Computed values

[DFT-r2SCAN] Ba6PdPtAg2 (P21/c): mean atoms-in-molecules (AIM) basin volume for Ba = 36.5 Å³, mean atoms-in-molecules (AIM) basin volume for Pd = 42.5 Å³, mean atoms-in-molecules (AIM) basin volume for Pt = 43.2 Å³, mean atoms-in-molecules (AIM) basin volume for Ag = 52.6 Å³
[DFT-r2SCAN] monoclinic Sc6CoAl3 (P21/m, monoclinic): mean atoms-in-molecules (AIM) basin volume for Sc = 13.4 Å³, mean atoms-in-molecules (AIM) basin volume for Co = 28.4 Å³, mean atoms-in-molecules (AIM) basin volume for Al = 29.5 Å³
[DFT-r2SCAN] La2Y3Si4 (P21/c): mean atoms-in-molecules (AIM) basin volume for La = 24.8 Å³, mean atoms-in-molecules (AIM) basin volume for Y = 17.1 Å³, mean atoms-in-molecules (AIM) basin volume for Si = 31.1 Å³
[DFT-r2SCAN] tetragonal BaInGa3 (I4mm, tetragonal): mean atoms-in-molecules (AIM) basin volume for Ba = 27.4 Å³, mean atoms-in-molecules (AIM) basin volume for In = 27.0 Å³, mean atoms-in-molecules (AIM) basin volume for Ga = 22.7 Å³
[DFT-r2SCAN] tetragonal SrRh2Sn2 (I4/mmm, tetragonal): mean atoms-in-molecules (AIM) basin volume for Sr = 19.5 Å³, mean atoms-in-molecules (AIM) basin volume for Rh = 22.5 Å³, mean atoms-in-molecules (AIM) basin volume for Sn = 24.5 Å³
[DFT-r2SCAN] monoclinic MgAlF5 (C2/c, monoclinic): mean atoms-in-molecules (AIM) basin volume for Mg = 4.7 Å³, mean atoms-in-molecules (AIM) basin volume for Al = 3.0 Å³, mean atoms-in-molecules (AIM) basin volume for F = 13.8 Å³
[r2SCAN+rVV10] triclinic C14H15N5O (P-1, triclinic): mean atoms-in-molecules (AIM) basin volume for C = 9.2 Å³, mean atoms-in-molecules (AIM) basin volume for H = 5.8 Å³, mean atoms-in-molecules (AIM) basin volume for O = 18.1 Å³, mean atoms-in-molecules (AIM) basin volume for N = 13.6 Å³
[DFT-r2SCAN] monoclinic ordered Sn0.5Ge0.5F3 (C2/c, monoclinic): mean atoms-in-molecules (AIM) basin volume for Sn = 20.7 Å³, mean atoms-in-molecules (AIM) basin volume for Ge = 5.5 Å³, mean atoms-in-molecules (AIM) basin volume for F = 14.0 Å³
[DFT-r2SCAN] BaIrGe2 (Cmcm): mean atoms-in-molecules (AIM) basin volume for Ba = 26.7 Å³, mean atoms-in-molecules (AIM) basin volume for Ir = 23.4 Å³, mean atoms-in-molecules (AIM) basin volume for Ge = 20.8 Å³
[r2SCAN+U] monoclinic Cr3O5 (C2/c, monoclinic): mean atoms-in-molecules (AIM) basin volume for Cr = 7.4 Å³, mean atoms-in-molecules (AIM) basin volume for O = 11.4 Å³
[DFT-r2SCAN] hexagonal Ba2Zn6Si3 (P-62m, hexagonal): mean atoms-in-molecules (AIM) basin volume for Ba = 25.4 Å³, mean atoms-in-molecules (AIM) basin volume for Zn = 17.6 Å³, mean atoms-in-molecules (AIM) basin volume for Si = 23.9 Å³
[DFT-r2SCAN] tetragonal ZnGa9Al2 (P4/mmm, tetragonal): mean atoms-in-molecules (AIM) basin volume for Zn = 16.7 Å³, mean atoms-in-molecules (AIM) basin volume for Ga = 18.2 Å³, mean atoms-in-molecules (AIM) basin volume for Al = 14.8 Å³
[r2SCAN+rVV10] Pd3AuBi6Sb2 (R-3): mean atoms-in-molecules (AIM) basin volume for Pd = 20.7 Å³, mean atoms-in-molecules (AIM) basin volume for Au = 24.6 Å³, mean atoms-in-molecules (AIM) basin volume for Bi = 27.3 Å³, mean atoms-in-molecules (AIM) basin volume for Sb = 26.9 Å³
[r2SCAN+rVV10] KHgSbTe3 (Cmc21): mean atoms-in-molecules (AIM) basin volume for K = 22.4 Å³, mean atoms-in-molecules (AIM) basin volume for Hg = 26.5 Å³, mean atoms-in-molecules (AIM) basin volume for Sb = 25.1 Å³, mean atoms-in-molecules (AIM) basin volume for Te = 41.9 Å³
[DFT-r2SCAN] monoclinic Rh2PdB2 (Cc, monoclinic): mean atoms-in-molecules (AIM) basin volume for Rh = 14.7 Å³, mean atoms-in-molecules (AIM) basin volume for Pd = 14.6 Å³, mean atoms-in-molecules (AIM) basin volume for B = 6.4 Å³
[DFT-r2SCAN] CaNi2In9 (P6/mmm): mean atoms-in-molecules (AIM) basin volume for Ca = 19.4 Å³, mean atoms-in-molecules (AIM) basin volume for Ni = 15.4 Å³, mean atoms-in-molecules (AIM) basin volume for In = 25.5 Å³
[DFT-r2SCAN] rhombohedral Ba2AuAl6Si4 (R-3m, rhombohedral): mean atoms-in-molecules (AIM) basin volume for Ba = 27.8 Å³, mean atoms-in-molecules (AIM) basin volume for Au = 38.5 Å³, mean atoms-in-molecules (AIM) basin volume for Al = 8.9 Å³, mean atoms-in-molecules (AIM) basin volume for Si = 37.3 Å³
[r2SCAN+U+rVV10] RbBiCrCl6 (C2): mean atoms-in-molecules (AIM) basin volume for Rb = 29.0 Å³, mean atoms-in-molecules (AIM) basin volume for Bi = 20.6 Å³, mean atoms-in-molecules (AIM) basin volume for Cr = 11.8 Å³, mean atoms-in-molecules (AIM) basin volume for Cl = 34.3 Å³
[r2SCAN+rVV10] monoclinic CaYAgTe3 (P21/m, monoclinic): mean atoms-in-molecules (AIM) basin volume for Ag = 21.0 Å³, mean atoms-in-molecules (AIM) basin volume for Ca = 15.3 Å³, mean atoms-in-molecules (AIM) basin volume for Y = 16.1 Å³, mean atoms-in-molecules (AIM) basin volume for Te = 42.0 Å³
[DFT-r2SCAN] V4CuAuC2 (P-6m2): mean atoms-in-molecules (AIM) basin volume for V = 9.3 Å³, mean atoms-in-molecules (AIM) basin volume for Cu = 16.5 Å³, mean atoms-in-molecules (AIM) basin volume for Au = 20.3 Å³, mean atoms-in-molecules (AIM) basin volume for C = 10.4 Å³
[DFT-r2SCAN] orthorhombic CuIrSiS4 (Imma, orthorhombic): mean atoms-in-molecules (AIM) basin volume for Cu = 14.0 Å³, mean atoms-in-molecules (AIM) basin volume for Si = 6.2 Å³, mean atoms-in-molecules (AIM) basin volume for Ir = 15.3 Å³, mean atoms-in-molecules (AIM) basin volume for S = 20.2 Å³
[DFT-r2SCAN] orthorhombic La2NiIr (Amm2, orthorhombic): mean atoms-in-molecules (AIM) basin volume for La = 22.7 Å³, mean atoms-in-molecules (AIM) basin volume for Ni = 20.7 Å³, mean atoms-in-molecules (AIM) basin volume for Ir = 27.6 Å³
[DFT-r2SCAN] SrRh2F11 (I4/mcm): mean atoms-in-molecules (AIM) basin volume for Sr = 17.1 Å³, mean atoms-in-molecules (AIM) basin volume for Rh = 10.0 Å³, mean atoms-in-molecules (AIM) basin volume for F = 14.5 Å³
[DFT-r2SCAN] monoclinic Li2BeSiO4 (Pc, monoclinic): mean atoms-in-molecules (AIM) basin volume for Li = 3.0 Å³, mean atoms-in-molecules (AIM) basin volume for Be = 1.4 Å³, mean atoms-in-molecules (AIM) basin volume for Si = 2.8 Å³, mean atoms-in-molecules (AIM) basin volume for O = 15.1 Å³